Computed values

| compound | case | method | remark | result |
|---|---|---|---|---|
| a-InGaZnO4 (cooling rate 3 K/ps) | Zn atom (bonded to 4 O at 1.91 to 2.13 Å), melt-quench model no. 8, without defects | DFT (r2SCAN) | such values missed their lab check; a learned potential made the glass | zinc-67 quadrupolar coupling C_Q -26.8 MHz; electric field gradient asymmetry parameter 0.26 |
| a-InGaZnO (In:Ga:Zn = 1:3:2) | Zn atom (neighbours O at 2.01, 2.04, 2.05, 2.19 and 2.33 Å; nearest metal Zn at 2.93 Å; 2.93 Å from the defect) at interstitial H (charge +1; as a hydroxyl; nearest metals Ga at 2.4 Å, Zn at 2.5 Å, Zn at 2.8 Å, Zn at 2.9 Å and Zn at 2.9 Å) | HSE06 on r²SCAN geometries | such values missed their lab check; a learned potential made the glass | zinc-67 quadrupolar coupling C_Q 26.5 MHz; electric field gradient asymmetry parameter 0.64 |
| a-InGaZnO (In:Ga:Zn = 2:1:3) | Zn atom (bonded to 4 O; 3.37 Å from the defect) at an O vacancy (charge 0; the missing O was bonded to 2 In, 1 Ga and 1 Zn; nearest metals In at 1.9 Å, In at 2.2 Å, Ga at 2.4 Å, Zn at 3.0 Å and Zn at 3.4 Å) | DFT (r2SCAN) | such values missed their lab check; a learned potential made the glass; includes a lasting rearrangement of the glass | zinc-67 quadrupolar coupling C_Q 21.2 MHz; electric field gradient asymmetry parameter 0.64 |
| amorphous In-Zn oxide (In:Zn = 1:2) | Zn atom (bonded to 4 O and 1 H; to 5 O without the defect; 2.06 Å from the defect) at an O vacancy holding one H (charge +1; as H on metal; the missing O was bonded to 2 In and 2 Zn; nearest metals Zn at 2.0 Å, Zn at 2.1 Å, In at 2.1 Å, In at 2.4 Å and Zn at 3.4 Å) | DFT (r2SCAN) | such values missed their lab check; a learned potential made the glass | zinc-67 quadrupolar coupling C_Q 24.4 MHz; electric field gradient asymmetry parameter 0.28 |
| a-InGaZnO (In:Ga:Zn = 1:1:2) | Zn atom (bonded to 4 O; 3.44 Å from the defect) at an O vacancy (charge 0; the missing O was bonded to 2 Ga and 1 Zn; nearest metals Ga at 1.5 Å, Ga at 1.8 Å, Ga at 3.2 Å, Zn at 3.3 Å and Zn at 3.4 Å) | HSE06 on r²SCAN geometries | such values missed their lab check; a learned potential made the glass; includes a lasting rearrangement of the glass | zinc-67 quadrupolar coupling C_Q -18.6 MHz |
| amorphous In-Zn oxide (In:Zn = 1:3) | Zn atom (neighbours O at 2.04, 2.04, 2.07 and 2.08 Å; H at 1.68 Å; nearest metal Zn at 2.72 Å; 1.68 Å from the defect) at interstitial H (charge -1; as H on metal; nearest metals Zn at 1.7 Å, Zn at 1.7 Å, Zn at 2.6 Å, In at 3.0 Å and Zn at 3.1 Å) | LAK on r²SCAN geometries | such values missed their lab check; a learned potential made the glass; usually not the lowest form at this charge; includes a lasting rearrangement of the glass | zinc-67 quadrupolar coupling C_Q 18.5 MHz; electric field gradient asymmetry parameter 0.53 |
| a-InGaZnO (In:Ga:Zn = 5:1:3) | Zn atom (bonded to 4 O; 3.58 Å from the defect) at an O vacancy holding one H (charge -1; as H on metal; the missing O was bonded to 2 In, 1 Ga and 1 Zn; nearest metals Ga at 2.0 Å, In at 2.2 Å, In at 2.2 Å, Zn at 2.3 Å and In at 3.4 Å) | LAK on r²SCAN geometries | such values missed their lab check; a learned potential made the glass; it may ionize in a larger cell; metals trap two of the electrons, and in HSE06 such forms are almost never as stable as charge +1 | zinc-67 quadrupolar coupling C_Q 29.1 MHz |
| a-InGaZnO (In:Ga:Zn = 2:1:1) | Zn atom (bonded to 4 O at 1.87 to 2.04 Å), melt-quench model no. 6, without defects | DFT (r2SCAN) | such values missed their lab check; a learned potential made the glass; the sign means little, as η is near 1 | zinc-67 quadrupolar coupling C_Q 17.8 MHz; electric field gradient asymmetry parameter 0.97 |
| a-InGaZnO (In:Ga:Zn = 1:1:4) | Zn atom (bonded to 4 O; 3.87 Å from the defect) at an O vacancy holding one H (charge +1; as H on metal; the missing O was bonded to 1 Ga and 2 Zn; nearest metals Ga at 1.7 Å, Zn at 1.9 Å, Zn at 2.9 Å, Ga at 3.4 Å and Zn at 3.4 Å) | HSE06 on r²SCAN geometries | such values missed their lab check; a learned potential made the glass | zinc-67 quadrupolar coupling C_Q -20.8 MHz |
| amorphous In-Zn oxide (In:Zn = 1:5) | Zn atom (bonded to 4 O at 1.95 to 2.00 Å) (the lower in coupling of 2 such), defect-free, quenched sample 1 | r²SCAN with semicore states | such values missed their lab check; a learned potential made the glass | zinc-67 quadrupolar coupling C_Q 6.4 MHz |
| a-InGaZnO (In:Ga:Zn = 1:3:6) | Zn atom (bonded to 3 O; to 4 O without the defect; 2.29 Å from the defect) at an O vacancy holding two H (charge +2; as one H on metal and a hydroxyl; the missing O was bonded to 1 Ga and 3 Zn; nearest metals Ga at 1.8 Å, Zn at 2.1 Å, Zn at 2.3 Å, Zn at 2.8 Å and Zn at 3.3 Å) | LAK on r²SCAN geometries | such values missed their lab check; a learned potential made the glass; the structure isn't a minimum in HSE06 | zinc-67 quadrupolar coupling C_Q 54.3 MHz |
| amorphous In-Zn-O with In:Zn = 5:1 | Zn atom (bonded to 4 O at 1.91 to 2.03 Å), melt-quench model no. 1, without defects | DFT (r2SCAN) | such values missed their lab check; a learned potential made the glass | zinc-67 quadrupolar coupling C_Q 19.3 MHz; electric field gradient asymmetry parameter 0.65 |